Simulation summary

According to GGA-PBEsol, wurtzite BeS (at a pressure of 3 GPa) (remark: without LO-TO splitting) has a highest phonon wavenumber at q = 0 (without LO–TO splitting) of 630 cm⁻¹. At the r²SCAN level, V$_{4}$CrFe (P4/mmm) (remark: without LO-TO splitting) shows a highest phonon wavenumber at q = 0 (without LO–TO splitting) of 347 cm⁻¹. At the GGA-PBEsol level, inverse perovskite Ti$_{3}$InN (remark: without LO-TO splitting) shows a highest phonon wavenumber at q = 0 (without LO–TO splitting) of 603 cm⁻¹. According to SevenNet-l3i5 (machine-learned potential), Nb$_{3}$WO$_{8}$ (Pm$\bar{3}$m) (+2.4% [111] uniaxial strain) (remark: without LO-TO splitting) has a highest phonon wavenumber at q = 0 (without LO–TO splitting) of 563 cm⁻¹.